According to r²SCAN+rVV10, the Cu(111) surface carrying 6.1 adsorbed chlorine atoms per nm², with no termination before adsorption (0.66 nm² cell) (remark: from a provisional projection) has a mean ICOHP of the intact back bonds to Cu before the modification (surface Cu bonded to 1 Cl of the added atoms) of -0.86 eV and a mean ICOHP of the intact back bonds to Cu after the modification (surface Cu bonded to 1 Cl of the added atoms) of -0.81 eV.